1. LaIr3Ge2 (space group P6/mmm, #191), r2SCAN lattice parameters and atomic positions: hybrid DFT (HSE06) Fermi velocity averaged over the Fermi surface 10.2 ×10⁵ m/s